Calculated properties

interstitial C at the Σ27 35.4° asymmetric GB (1 -4 1)/(-11 -4 5) in fcc Ir (site ranked 76 of 148 from the most stable by a learned potential, 1.06 solute atoms per nm²) was studied in DFT (PBEsol) (remark: not checked against measurements; the solute changed the boundary's structure), where its binding energy relative to the solute's most stable bulk Ir site, negative when bound equals -0.56 eV. Th diffusion along the coincidence interface of Ir(111) with TiN(001) (matched at 16:11 surface cells, rotated by 4.3°, TiN strained by 3.6% and 0.3%) was studied in r2SCAN meta-GGA (remark: this method missed its lab check; an idealized interface), where its ΔE for moving the solute from its most stable bulk Ir site to the segregation site (negative = downhill) equals -1.75 eV.